Calculations on a surface O atom (bonded to 2 H and La; donating an H bond to O; 0.1 Å above the adsorbate-free surface's top heavy atom) beside intact adsorbed acetylacetone (enol) on hydroxyl-covered hexagonal La2O3(0001) bearing 10.0 OH groups per square nanometer (coverage 0.83 × 10¹⁴ cm⁻²) with r2SCAN ΔSCF on r2SCAN+rVV10 geometries (remark: its lab check passed, but had no case like this; one of several forms of this termination; the surface is metastable, as it has a lower form; the substrate's O line converged slowly; at best metastable, as a reacted form is lower; a bond of the surface opens; a little less sure, as it converged slowly) yield an O 1s core-level shift with respect to the substrate line of 4.88 eV and a relaxation contribution to the O 1s chemical shift with respect to the substrate peak of 2.19 eV. With HSE06 ΔSCF on r2SCAN geometries, we obtain for an O atom (neighbours Ga at 1.82 Å (which has 4 O), Ga at 1.86 Å (4 O), In at 2.19 Å (5 O); 3.24 Å from the defect) at an O vacancy holding one H (charge -1; as H on metal; the missing O was bonded to 1 In, 1 Ga and 2 Zn; nearest metals Zn at 1.8 Å, Zn at 1.9 Å, Ga at 2.1 Å, In at 2.4 Å and In at 3.4 Å) in amorphous In-Ga-Zn oxide (In:Ga:Zn = 2:3:1) (remark: not checked against measurements; a learned potential made the glass; metals trap two of the electrons, and in HSE06 such forms are almost never as stable as charge +1; without the cell's charged background, about 0.2 eV higher per unit of positive charge) a ΔEB(O 1s) with respect to the pristine-film O average of 0.26 eV.